Computed values

Crystal, Space group, Case, Theory, Remark, Result
AlF3_ads on molybdenum (321), -, -, rev-vdW-DF2, -, shortest bond from adsorbate Al to surface Mo 2.76 Å; shortest bond from adsorbate F to surface Mo 2.16 Å; longest Al-F bond length within the adsorbate 1.81 Å
MoO2Br2 on Si-terminated tetragonal MoSi2(112), -, -, rev-vdW-DF2, "some starts fell apart, so it may be short-lived", shortest bond from adsorbate Mo to surface Mo 2.48 Å; shortest bond from adsorbate Mo to surface Si 2.71 Å; shortest bond from adsorbate Br to surface Si 2.89 Å; shortest bond from adsorbate O to surface Si 1.66 Å; longest Mo-Br bond length within the adsorbate 2.54 Å; longest Mo-O bond length within the adsorbate 1.97 Å
non-crystalline Ga-Zn oxide of metal composition Ga:Zn = 2:1, -, "Ga atom (bonded to 4 O; 2.64 Å from the defect) at an O vacancy (charge +2; the missing O was bonded to 2 Ga and 2 Zn; nearest metals Ga at 1.8 Å, Zn at 2.3 Å, Zn at 2.6 Å, Ga at 2.6 Å and Zn at 3.0 Å)", r2SCAN meta-GGA, "not checked against measurements; a learned potential made the glass; includes a lasting rearrangement of the glass; without the cell's charged background, about 0.2 eV higher per unit of positive charge; with the core hole its sign may differ", initial-state Ga 1s binding-energy shift (relative to its element's mean in the defect-free film) 0.39 eV; initial-state Ga 1s binding-energy shift (relative to the same atom without the defect) 0.56 eV
gallium(III) nitride, P6_3mc, "wurtzite phase, tensile loading in the [2-1-10] direction under 4 GPa constant confining pressure, remaining stresses relaxed, stress and strain measured from the hydrostatically compressed state", HSE06 on r2SCAN geometries, not checked against measurements, ideal tensile strength (estimated at r2SCAN's peak strain) 40.8 GPa
gas-phase reaction Ru(C2H5)Cp(CO)2 + Si(NH2)4 → Ru(NHSi(NH2)3)Cp(CO)2 + C2H6, -, second reactant: a molecular model of an amino group; surface modeled: silicon nitride, PBE0-D3(BJ)//ωB97X-D3(BJ), not checked against measurements, reaction enthalpy at 298 K 19.0 kJ/mol
the gas-phase addition WO2Cl2 + BH3 → WH(O)(BH2O)Cl2, -, -, ωB97X-D3(BJ), -, reaction entropy at 298 K and 1 bar -129.2 J/(mol K); zero-point contribution to the reaction enthalpy 11.2 kJ/mol
pair of neutral Al and Cu atoms in vacuum, -, "lowest electronic state found, classical scattering, repulsive part of the potential, vs. center-of-mass energy", scalar-relativistic ωB97M-V, not checked against measurements, momentum-transfer cross section (at 100 eV) 2.85 Å²; momentum-transfer cross section (at 300 eV) 1.72 Å²; momentum-transfer cross section (at 1000 eV) 0.843 Å²; momentum-transfer cross section (at 3000 eV) 0.389 Å²
La2Si2O7 with an amorphous structure, -, "reaction La-O + H2O → La-OH + H-O of one molecule with one La-O bond, at one 2.51 Å bond picked as typical, with the attacked La bonded to 7 O, and the leaving O to 1 Si and 2 La at angles of 97° and 136° to the bond, at the transition state", r2SCAN+rVV10, a learned potential made the glass; other bonds change too, Bader charge of the attacked La 2.20 e; Bader charge of the leaving O -1.47 e; Bader charge of the molecule's O -1.29 e; Bader charge of the transferred H 0.65 e